Calculated properties

BEEF-vdW gives Mn2Fe7Co (P1) (remark: doubtful: it includes the strain energy of another functional's geometry) an energy of mixing from MnFe4 and MnCo4 in the C2/m structure of -8.268 meV/atom.